Computed values

We ran r2SCAN on Ti4Nb2N7 (#115) and found that its energy of formation is -1.63 eV per atom.
When La2Cr2B3 (#166) is calculated with r2SCAN, the net moment is 0.00 μB per atom.
When Cr2OsO6 (P42/mnm) is calculated with r2SCAN+U, the shear modulus is 111 GPa and the Young's modulus is 288 GPa.
We ran r2SCAN+rVV10 on CuMgAlTe3 (P21/c) and found that its theoretical band gap is 0.96 eV.